Calculated properties

hexagonal BN, magnesium atom occupying a boron lattice site neighboring a silicon atom occupying a boron lattice site, at the measured lattice, charge +1, spin 1/2, about C1 symmetry, nucleus: B with 3 N at 1.43 to 1.44 Å, 1.43 Å from the atom with the most spin; r2SCAN on HSE06 geometries (remark: in a test radical the isotropic part was over 25% off the all-electron value); isotropic ¹¹B hyperfine coupling a -22.6 MHz; axial ¹¹B hyperfine coupling b (A∥ = a + 2b) 4.32 MHz